Computed values

Sc3Ru3Ge2Si (No. 189), neutral hydrogen interstitial (H(i)), cell size N_atoms = 27; LDA; density of states within about 0.4 eV of the Fermi level 0.355 states/eV per atom
Ti2TaW2N5 (P3m1), neutral O interstitial, 40-atom cell; r2SCAN+D3(BJ); density of states within about 0.4 eV of the Fermi level 0.373 states/eV per atom
Sc3Rh4Cu(10-10) (No. 166), thickness t = 3.8 Å; PBEsol; work function 3.79 eV
RuNi3Si8 (No. 69), neutral nickel self-interstitial (Ni(i)), relative to the pure elements, supercell of 24 atoms; optB88-vdW (remark: doubtful: it includes the strain energy of another functional's geometry); defect formation energy 0.55 eV
TaV3Ga2C2(11-20) (No. 156), thickness t = 7.4 Å; BLYP; work function 3.17 eV
Ge2Si10H3, sheet, with Br for the outermost H; LDA; ionization potential 5.39 eV
VTaO4 (No. 119), substitutional titanium impurity at the vanadium site (Ti(V)), 1 out of 5; HSE06; density of states within about 0.4 eV of the Fermi level 0.084 states/eV per atom; spin polarisation near the Fermi level 54.64 %; net spin moment of the cell 8.642 μB; largest spin moment on one atom 1.757 μB
VB3 (No. 12), neutral vanadium vacancy (Vac(V)), V-rich limit, 24-atom supercell; PET-OMat-S (machine-learned potential); defect formation energy 3.94 eV
CrIr7 (No. 225), substitutional gold impurity at the iridium site (Au(Ir)) (next to 12 Ir), 1 out of 28; PBEsol; lattice constant a 7.629 Å; mean distance from the doped site to its 12 nearest neighbours 2.740 Å; change in volume per atom 0.633 %
Ta3Pd (No. 223); mBEEF; volume 16.7 Å³ per atom
Rb2Hg3Sn2S8 (No. 2); PBEsol; energy of formation -0.54 eV per atom
Sn2TiO4 (No. 135); LDA (remark: doubtful: it includes the strain energy of another functional's geometry); energy of formation -2.38 eV per atom
YZr5Zn6 (Immm), (001) surface, 21.2 Å film; PBEsol; work function 4.20 eV
Hf3Ti2Sb3 (No. 193), neutral antimony antisite on the titanium site (Sb(Ti)), relative to the pure elements, supercell of 32 atoms; HSE06 (remark: doubtful: it includes the strain energy of another functional's geometry); defect formation energy 3.56 eV
InGa2Al3As6 (No. 146), substitutional carbon impurity at the arsenic site (C(As)) (site 3 of 4), 1 out of 24; HSE06; calculated widest gap near the Fermi level 1.625 eV; calculated gap between filled and empty levels 0.000 eV
RbUAuTe3(110) (No. 63), thickness t = 4.2 Å; PBEsol; largest spin moment on one atom 2.137 μB
Chevrel-phase Mo6TlS8, substitutional selenium impurity at the sulfur site (Se(S)) (3-fold site), 1 out of 16; r2SCAN; substitution energy 0.54 eV
In3Ga2AsSb4 (Imm2), (100) surface, 4.4 Å film; r2SCAN; surface energy 0.41 J/m²
Hf2TaNbCr2N6 (No. 5); PBEsol; density of states within about 0.4 eV of the Fermi level 0.427 states/eV per atom; spin polarisation near the Fermi level 0.33 %; shear modulus (Hill average) 141.2 GPa; Young's modulus (Hill average) 362.8 GPa; highest zone-centre vibration of the computed cell 682.8 cm⁻¹; largest spin moment on one atom 1.984 μB
Hf2Zr3C5(100) (No. 12), thickness t = 9.5 Å; SevenNet-0 (machine-learned potential); surface energy 3.46 J/m²
Cd4SeTe3 (No. 7), neutral cadmium vacancy (V(Cd)) (site 1 of 4), relative to the pure elements, supercell of 32 atoms; SevenNet-l3i5+D3(BJ) (machine-learned potential); defect formation energy 1.54 eV
zinc silicate-V, substitutional gallium impurity at the silicon site (Ga(Si)), 1 out of 4; BEEF-vdW (remark: doubtful); net spin moment of the cell 0.499 μB; largest spin moment on one atom 0.079 μB
BaFe2Si2 (I4/mmm), (101) surface, 11.4 Å film; PBEsol; calculated band gap 0.00 eV
CaSn2Sb (No. 123), neutral tin vacancy (V(Sn)), relative to the pure elements, supercell of 32 atoms; HSE06 (remark: doubtful: it includes the strain energy of another functional's geometry); defect formation energy 0.12 eV